HSE06 ΔSCF on r2SCAN+rVV10 geometries gives a Si atom (in C2H7O3Si; bonded to 3 O, and to O of the surface) of the adsorbed product of the step O-Si(OMe)3* + H2O → O-Si(OH)(OMe)2* + MeOH (earlier: Si(OMe)4 binds at O-H and loses OMe as MeOH) on OH-terminated amorphous SiO2 (4.1 OH nm⁻²) (coverage 0.69 per nm²) (remark: its lab check passed, but had no case like this; one small patch, and a learned potential made the glass; the surface is metastable, as it has a lower form; the product may have lower forms) a Si 2p3/2 binding energy (referenced to the vacuum level of the adsorbate-free surface, calibrated to one measured line) of 108.24 eV and a Si 2p3/2 binding energy shift relative to the substrate peak of -0.68 eV.

TASK on r2SCAN geometries predicts that heavily doped GaP (F-43m) with 3.12% substitution of Ga by Si ([Si] = 7.7×10²⁰ cm⁻³) (periodic array of neutral dopants, at the undoped r2SCAN lattice, no spin-orbit coupling) (remark: the same calculation in HSE06 missed its lab check; the sampled k-points may miss some valleys) has an EF − EV of 2.505 eV, a conduction-electron optical mass m_opt of 0.426 mₑ and an unscreened Drude plasma energy of 1.58 eV.

DFT (r2SCAN) gives an O atom (bonded to 1 In and 2 Ga; 3.33 Å from the defect) at an O vacancy (charge +2; the missing O was bonded to 2 In and 1 Ga; nearest metals Ga at 2.1 Å, In at 2.2 Å, In at 2.4 Å, Ga at 2.9 Å and Ga at 3.4 Å) in amorphous In-Ga mixed oxide with a molar In-to-Ga ratio of 1:2 (remark: not checked against measurements; a learned potential made the glass; without the cell's charged background, about 0.2 eV higher per unit of positive charge; with the core hole its sign may differ) an initial-state oxygen 1s core-electron binding energy minus its mean value in the film without defects of -0.52 eV and a change in the atom's initial-state O 1s binding energy on introducing the defect of 0.06 eV.

HSE06 on r2SCAN+rVV10 geometries predicts that polar orthorhombic (Pca21) Hf0.5Zr0.5O2 with Ce on 12.5% of the cation sites ((001) film at 0% biaxial strain, one quasi-random Hf14Zr14Ce4O64 cell, lowest unconstrained path found for polarization reversal in 32 formula units) has a calculated E_gap (at the transition state) of 4.03 eV.

HSE06 ΔSCF on r2SCAN+rVV10 geometries gives a surface Mg atom (bonded to 5 O, and to F of the adsorbate; 0.1 Å above the adsorbate-free surface's top heavy atom; one of 4 alike) beside intact adsorbed MoF6 on clean MgO(100) (coverage 0.71 per nm²) (remark: its lab check passed, but had no case like this; its calibration, in a metal, may not carry over; a bond of the surface opens) a Mg 2p3/2 binding energy (referenced to the vacuum level of the adsorbate-free surface, calibrated to one measured line) of 53.98 eV.

rev-vdW-DF2 with HSE06 band edges gives interstitial Pt in stibnite Sb2S3 in Pnma (with the pure elements as reservoirs) (remark: a lower state may be missing; not checked against measurements) a defect formation energy at mid-gap of 0.57 eV and an energetically most favorable charge state, Fermi level halfway between VBM and CBM of 0.00 e.

RPBE on r2SCAN geometries gives La substituted at the Ta position in non-crystalline Ta40W35Si25 (mean over sites) (remark: not checked against measurements; a learned potential made the glass; only 1 site gave a value; sites were chosen for an easy hop of the host's atom) a defect-pair binding energy with a neighbouring V_Ta (positive: attractive, negative: repulsive) of 1.85 eV.

LAK ΔSCF on r2SCAN geometries predicts that a Ga atom (with a share of the trapped electrons; neighbours O at 1.94, 1.97 and 2.03 Å; nearest metal In at 2.80 Å; 4.64 Å from the defect) at interstitial H (charge -1; as a hydroxyl; nearest metals Zn at 2.4 Å, Zn at 2.5 Å, In at 2.6 Å, Ga at 2.9 Å and Ga at 3.3 Å) in amorphous mixed oxide of indium, gallium and zinc in the atomic proportions 2:3:1 (remark: not checked against measurements; a learned potential made the glass; metals trap two of the electrons, and in HSE06 such forms are almost never as stable as charge +1; includes a lasting rearrangement of the glass; without the cell's charged background, about 0.2 eV higher per unit of positive charge) has a ΔBE(Ga 2p) relative to the Ga mean in the defect-free film of 0.13 eV.

r2SCAN with semicore states gives a Zn atom (bonded to 4 O at 1.93 to 2.08 Å) in amorphous In-Zn oxide (In:Zn = 5:1) (defect-free, quenched sample 7) (remark: such values missed their lab check; a learned potential made the glass) a C_Q(⁶⁷Zn) of -20.0 MHz.

rev-vdW-DF2//r2SCAN+rVV10 gives the etch step (*Si)(*SiH)2Si• + PF5(g) → (*Si)(*SiH)2SiF + PF4(g) (the dangling bond taking F from PF5) on Si(110) with a monolayer of H (one on each outermost Si atom) (1.25 nm² cell) (remark: not checked against measurements) an energy change on adsorption of the intact reactant (negative if bound) of -0.22 eV, a ΔE (separated reactants → separated products) of -0.39 eV, an energy of the adsorbed products relative to the separated reactants of -0.64 eV and a desorption energy of the gas-phase product of 0.26 eV.

DFT (r2SCAN) gives an O atom (bonded to 2 Ga and 2 Zn; 3.68 Å from the defect) at interstitial H (charge -1; as a hydroxyl; nearest metals Ga at 2.3 Å, Zn at 2.4 Å, Ga at 2.5 Å, Ga at 2.5 Å and Zn at 2.7 Å) in amorphous Ga-Zn mixed oxide with a molar Ga-to-Zn ratio of 2:1 (remark: not checked against measurements; a learned potential made the glass; metals trap two of the electrons; includes a lasting rearrangement of the glass; without the cell's charged background, about 0.2 eV higher per unit of positive charge; with the core hole its sign may differ) an initial-state oxygen 1s core-electron binding energy minus its mean value in the film without defects of 0.84 eV and a change in the atom's initial-state O 1s binding energy on introducing the defect of -0.17 eV.

HSE06 on r2SCAN geometries gives an O atom (bonded to 3 Ga; 3.02 Å from the defect) (the lower in coupling of 2 such) at an O vacancy with one H 2.0 Å away (charge -1; as H on metal; the missing O was bonded to 3 Ga; the metals nearest to the vacant site are Ga at 1.2 Å, Ga at 1.5 Å, Ga at 2.9 Å, Ga at 3.3 Å and Ga at 3.5 Å) in amorphous Ga-Zn mixed oxide with a molar Ga-to-Zn ratio of 5:1 (remark: such values missed their lab check; a learned potential made the glass; metals trap two of the electrons; includes a lasting rearrangement of the glass) a C_Q (e²qQ/h) of ¹⁷O of 5.69 MHz.

HISS predicts that S on O's site next to a vacancy of O in monoclinic HfO2 in P21/c (on the O site with 3 Hf neighbours at a mean 2.08 Å and the O site with 3 Hf neighbours at a mean 2.08 Å, net spin 0 μB at charge 0 and 1 μB at charge -1, in a metastable form at charge 0) (remark: one charge is never the lowest (negative U); this method missed its lab check) has an E(-/0) - E_VBM of 6.06 eV and an E_CBM - E(-/0) of 0.51 eV.

r2SCAN+rVV10//rev-vdW-DF2 predicts that H2O2* → 2 OH* on Pt(111) (remark: not checked against measurements) has a reaction energy relative to isolated adsorbed species, without coadsorbate interactions of -1.94 eV.

HSE06 on r2SCAN geometries predicts that an O atom (bonded to 2 In and 1 Ga; 3.14 Å from the defect) at an O vacancy with one H 3.7 Å away (charge -1; as H on metal; the missing O was bonded to 1 In, 1 Ga and 2 Zn; the metals nearest to the vacant site are Zn at 1.6 Å, In at 2.0 Å, In at 2.2 Å, Zn at 2.3 Å and Ga at 3.0 Å) in amorphous mixed oxide of indium, gallium and zinc in the atomic proportions 4:2:3 (remark: such values missed their lab check; a learned potential made the glass; it may ionize in a larger cell; metals trap two of the electrons, and in HSE06 such forms are almost never as stable as charge +1) has a C_Q (e²qQ/h) of ¹⁷O of 6.07 MHz.

DFT (r2SCAN) predicts that Os migration by the vacancy mechanism in Au in Fm-3m (on Au's site, paired with a vacancy of Au) (remark: not checked against measurements) has an activation energy for migration in three dimensions of 1.36 eV, an E_saddle,max (solute hops) − E_min (solute–vacancy pair) of 1.36 eV and a solute–vacancy binding enthalpy at 0 K (positive when the pair is bound) of 0.05 eV.

HSE06 on r2SCAN+rVV10 geometries gives a free-standing (110) film of 6 cation layers cut from tetragonal (P42/nmc) ZrO2 (indexed on a 3.6 × 3.6 × 5.2 Å cell, with 1 HCl taken up on each face per 26 Å² cell) (remark: not checked against measurements; it may have no barrier to the lower form; sensitive to the arrangement of H; only metastable; the k-mesh can miss a band edge) an ionization energy (IE) on the side with the higher vacuum energy of 7.88 eV, an IP (surface with the lower vacuum level) of 7.74 eV, an electron affinity (EA) at the higher-vacuum-level face of 2.96 eV, a lower-vacuum-level-side electron affinity of 2.82 eV and a calculated E_gap (counting any surface states) of 4.93 eV.

rev-vdW-DF2 predicts that an ordered monolayer of the carboxylic acid C13H26O2 (R-COOH → RCOO* + ½ H2, R = dodecyl) on bare WC(0001), ending in W (3.9 molecules per nm², 2 per cell) (remark: this kind of calculation missed its lab check; such tilts were far too large; a carboxylate has bent over, and binds through its carbon too) has a mean θ_tilt (tail axis to surface normal) of 46 °.

DD-PBE0 on HSE06 geometries predicts that Si on P's site in zinc-blende GaP in F-43m (charge 0, spin 1/2, about Cs symmetry, nucleus: Si with 4 Ga at 2.36 to 2.45 Å, part of the defect and with the most spin) (remark: probably depends on the cell's size; sensitive to the k-mesh) has a net spin within the atom's Voronoi cell of 0.173 electrons.

DFT (r2SCAN) predicts that Ru on In's site in InAlP2 in P-4m2 (remark: the spin is unsure) has a N_unpaired (q = +1) of 0.0, a N_unpaired (q = 0) of 1 and a Ru local moment for q = 0 (PAW sphere) of 0.57 μB.

harmonic transition-state theory on rev-vdW-DF2 gives the reaction CHC* → CH* + C* on Al/Cu-terminated η2-CuAl(001) (axes b < c < a) (remark: this method missed its lab check on barriers; the surface itself rearranges) a log10(k1/s⁻¹), forward step, T = 200 °C of -6.2, a log10(k1/s⁻¹), forward step, T = 300 °C of -3.0, a log10(k1/s⁻¹), forward step, T = 400 °C of -0.8 and a log10(k_rev/s⁻¹) at 300 °C, per site at unit coverages of -0.7.

DFT (r2SCAN) gives a Zn atom (bonded to 4 O; 3.02 Å from the defect) at an O vacancy (charge 0; the missing O was bonded to 4 Zn; nearest metals Zn at 1.6 Å, Zn at 1.9 Å, Zn at 1.9 Å, Zn at 3.0 Å and In at 3.6 Å) in amorphous mixed oxide of indium, gallium and zinc in the atomic proportions 1:1:4 (remark: such values missed their lab check; a learned potential made the glass) a C_Q(⁶⁷Zn) of 30.3 MHz and an electric field gradient asymmetry parameter of 0.43.

harmonic transition-state theory on rev-vdW-DF2 gives the reaction Ta(CH3)3Cl2* → Ta(CH2)(CH3)2Cl2* + H* on Si-terminated TaSi2(10-12) precovered with 6.5 I per nm² (1.53 nm² cell) (remark: this method missed its lab check on clean surfaces' barriers; the surface itself rearranges; an adsorbed state may be short-lived; the layer rearranges into a higher form than its reference, and a lower one may exist; the search may have missed a lower arrangement of the layer; may be too fast, as any rise to the separated fragments isn't counted) a log10(k1/s⁻¹), forward step, T = 200 °C of -12.1, a log10(k1/s⁻¹), forward step, T = 300 °C of -8.2 and a log10(k1/s⁻¹), forward step, T = 400 °C of -5.4.

RPBE on r2SCAN+rVV10 geometries predicts that a metal-ferroelectric-metal stack of (111)-oriented Pca2_1 Hf0.5Zr0.5O2 and Rh(111) electrodes at zero bias (6 cation planes thick, ordered alloy, fcc Rh strained to fit the film, abrupt single-domain model, polarization counted from cubic fluorite, with 1/2 O added and 1/2 H added for each outermost cation at its top interface) (remark: not checked against measurements; such voltages were far off in lab checks, mostly with the wrong sign) has a built-in potential at zero displacement field (top minus bottom electron barrier) of 0.20 V.